Simulation summary

Al1 Ba1 O4 Y1 [I4mm, #107] by DFT-r2SCAN → calculated E_gap 3.58 eV
RbGdTe2 [R-3m] by DFT-HSE06 → calculated E_gap 1.70 eV
C4H2N2S4 [P21/c, #14], at 4.5 GPa by r²SCAN-L → calculated E_gap 0.00 eV
BaCoSe2O8 [R-3], spins parallel by B1WC → calculated E_gap 3.33 eV
Ca1 O5 Pd1 Sr2 [Immm, #71] by DFT-HSE06 → calculated E_gap 1.40 eV
W3Si5C8 [P3m1] by DFT (LDA) → calculated E_gap 0.00 eV
Cd1 Ge1 I1 La1 [R-3m, #166], in the unit cell of LaZnGeI by HSE06+D3(BJ) → calculated E_gap 0.82 eV
Co1 Ru1 Si1 [P4/nmm, #129], +3% isotropic strain within the (001) plane by PBEsol+SOC → calculated E_gap 0.00 eV